amorphous In-Ga-Zn oxide (In:Ga:Zn = 2:1:2), O atom (bonded to 2 In, 1 Ga and 1 Zn; 3.94 Å from the defect) at interstitial H (charge -1; as H on metal; nearest metals In at 1.8 Å, Zn at 1.9 Å, Ga at 2.7 Å, Zn at 2.8 Å and In at 3.6 Å) / HSE06 on r2SCAN geometries (remark: such values missed their lab check; a learned potential made the glass; usually not the lowest form at this charge; includes a lasting rearrangement of the glass) / C_Q(¹⁷O) 2.78 MHz
In-Ga-Zn oxide (amorphous, 1:1:4 metal atomic ratio), O atom (bonded to 1 In and 3 Zn; to 1 In and 2 Zn without the defect; 2.58 Å from the defect) at interstitial H (charge -1; as H on metal; nearest metals Zn at 1.6 Å, Zn at 1.7 Å, In at 2.9 Å, In at 2.9 Å and Zn at 3.0 Å) / LAK on r2SCAN geometries (remark: such values missed their lab check; a learned potential made the glass; usually not the lowest form at this charge) / C_Q(¹⁷O) 2.37 MHz
amorphous In-Ga oxide (In:Ga = 1:5), O atom (bonded to 1 In and 2 Ga; 3.91 Å from the defect) at interstitial H (charge +1; as a hydroxyl; nearest metals Ga at 2.5 Å, In at 2.6 Å, Ga at 2.6 Å, Ga at 2.7 Å and In at 2.8 Å) / HSE06 on r2SCAN geometries (remark: such values missed their lab check; a learned potential made the glass) / C_Q(¹⁷O) 5.70 MHz
amorphous Ga-Zn oxide (Ga:Zn = 1:5), O atom (bonded to 4 Zn; 3.33 Å from the defect) at an O vacancy (charge 0; the missing O was bonded to 4 Zn; nearest metals Zn at 1.3 Å, Zn at 1.7 Å, Zn at 1.8 Å, Zn at 2.9 Å and Zn at 3.5 Å) / HSE06 on r2SCAN geometries (remark: such values missed their lab check; a learned potential made the glass) / C_Q(¹⁷O) -1.98 MHz
a-In-Ga-O (cation ratio In:Ga = 2:1), O atom (bonded to 3 In and 1 Ga; 2.57 Å from the defect) at an O vacancy (charge 0; the missing O was bonded to 2 In and 1 Ga; nearest metals Ga at 1.5 Å, In at 1.9 Å, In at 2.4 Å, In at 3.2 Å and Ga at 3.3 Å) / HSE06 on r2SCAN geometries (remark: such values missed their lab check; a learned potential made the glass; the sign means little, as η is near 1) / C_Q(¹⁷O) 1.86 MHz
In-Ga-Zn oxide (amorphous, 3:1:1 metal atomic ratio), O atom (neighbours Ga at 2.04 Å (which has 5 O), In at 2.14 Å (5 O), Zn at 2.18 Å (4 O), In at 2.29 Å (6 O); 2.96 Å from the defect) at an O vacancy (charge +2; the missing O was bonded to 4 In; nearest metals In at 2.2 Å, In at 2.6 Å, In at 2.7 Å, In at 3.1 Å and In at 3.6 Å) / LAK on r2SCAN geometries (remark: such values missed their lab check; a learned potential made the glass) / C_Q(¹⁷O) -2.68 MHz / EFG asymmetry parameter η 0.73
amorphous In-Zn oxide (In:Zn = 1:5), O atom (bonded to 4 Zn; 2.85 Å from the defect) at an O vacancy holding two H (charge +2; as one H on metal and a hydroxyl; the missing O was bonded to 2 In and 2 Zn; nearest metals Zn at 1.9 Å, Zn at 1.9 Å, In at 2.6 Å, In at 2.9 Å and Zn at 3.3 Å) / r2SCAN (remark: such values missed their lab check; a learned potential made the glass; the sign means little, as η is near 1) / C_Q(¹⁷O) -2.50 MHz / EFG asymmetry parameter η 0.98
amorphous In-Ga-Zn oxide (In:Ga:Zn = 10:1:1), O atom (bonded to 3 In and 1 Ga; 2.38 Å from the defect) at interstitial H (charge -1; as a hydroxyl; nearest metals In at 2.5 Å, In at 2.6 Å, In at 2.7 Å, In at 2.7 Å and In at 3.0 Å) / LAK on r2SCAN geometries (remark: such values missed their lab check; a learned potential made the glass; it may ionize in a larger cell; metals trap two of the electrons, and in HSE06 such forms are almost never as stable as charge +1; includes a lasting rearrangement of the glass) / C_Q(¹⁷O) -2.45 MHz
a-Ga-Zn-O (cation ratio Ga:Zn = 1:2), O atom (bonded to 4 Zn; 2.92 Å from the defect) at an O vacancy holding one H (charge -1; as H on metal; the missing O was bonded to 1 Ga and 3 Zn; nearest metals Zn at 1.7 Å, Ga at 1.9 Å, Zn at 1.9 Å, Zn at 2.0 Å and Zn at 3.5 Å) / HSE06 on r2SCAN geometries (remark: such values missed their lab check; a learned potential made the glass; it may ionize in a larger cell; metals trap two of the electrons, and in HSE06 such forms are almost never as stable as charge +1) / C_Q(¹⁷O) -1.97 MHz
In-Ga-Zn oxide (amorphous, 2:1:3 metal atomic ratio), O atom (bonded to 1 In, 1 Ga and 2 Zn; 3.02 Å from the defect) at interstitial H (charge -1; as H on metal; nearest metals Zn at 1.7 Å, Zn at 1.9 Å, Zn at 2.5 Å, Zn at 2.8 Å and Zn at 3.1 Å) / r2SCAN (remark: such values missed their lab check; a learned potential made the glass; usually not the lowest form at this charge; includes a lasting rearrangement of the glass) / C_Q(¹⁷O) -2.02 MHz / EFG asymmetry parameter η 0.82
amorphous In-Ga-Zn oxide (In:Ga:Zn = 2:3:1), O atom (bonded to 2 Ga and 1 Zn; to 1 In, 1 Ga and 1 Zn without the defect; 3.40 Å from the defect) at an O vacancy with one H 3.9 Å away (charge -1; as H on metal; the missing O was bonded to 1 In, 2 Ga and 1 Zn; the metals nearest to the vacant site are Zn at 1.5 Å, Ga at 1.8 Å, Ga at 2.1 Å, Zn at 2.6 Å and In at 3.6 Å) / HSE06 on r2SCAN geometries (remark: such values missed their lab check; a learned potential made the glass; metals trap two of the electrons, and in HSE06 such forms are almost never as stable as charge +1) / C_Q(¹⁷O) 5.18 MHz
In-Ga-Zn oxide (amorphous, 1:2:1 metal atomic ratio), O atom (bonded to 1 Ga and 3 Zn at 1.87 to 2.06 Å), defect-free, quenched sample 7 / r2SCAN (remark: such values missed their lab check; a learned potential made the glass) / C_Q(¹⁷O) -2.77 MHz / EFG asymmetry parameter η 0.54